Simulation summary

Calculations on Ta2GaC MAX phase in P6_3/mmc (under biaxial strain of +1% in the (0001) plane) with BLYP yield a density of states within about 0.2 eV of the Fermi level of 0.454 states/eV per atom, an energy relative to the unstrained cell of 2.404 meV/atom and a mean in-plane stress, positive in tension of 2.638 GPa.
With r²SCAN+SOC, we obtain for Ti6CoPt in I4/mmm (under biaxial strain of +2% in the (001) plane) (remark: doubtful: the average over energy may be far from the value at the Fermi level itself, and can even change the other way) a density of states within about 0.2 eV of the Fermi level of 1.229 states/eV per atom.
With DFT-PBEsol, we obtain for Hf2Zr2NbN5 in R-3m (remark: doubtful) a density of states within about 0.2 eV of the Fermi level of 0.363 states/eV per atom.
With rSCAN, we obtain for NbSiC2 in R3m (in the TiSiC2 lattice) a density of states within about 0.2 eV of the Fermi level of 0.396 states/eV per atom and a mean Fermi velocity of 3.711 10⁵ m/s.
Calculations on RuIrCo in P3m1 (at 12 GPa) with LAK yield a density of states within about 0.2 eV of the Fermi level of 0.768 states/eV per atom, a spin polarisation near the Fermi level of -4.66 % and a largest spin moment on one atom of 2.173 μB.
Calculations on PdNi2Au2In in P3m1 with r²SCAN-L (remark: doubtful: the cells may differ in a second way, such as a distortion that only some of them made, so their differences needn't come from the stated change) yield a density of states within about 0.2 eV of the Fermi level of 0.688 states/eV per atom.
With DFT-PBEsol, we obtain for InBi2 in P6/mmm a density of states within about 0.2 eV of the Fermi level of 0.509 states/eV per atom.
Calculations on VO2 in Pnnm (in the MnO2 lattice) with DFT-PBEsol yield a density of states within about 0.2 eV of the Fermi level of 0.498 states/eV per atom, a spin polarisation near the Fermi level of 88.04 % and a largest spin moment on one atom of 1.015 μB.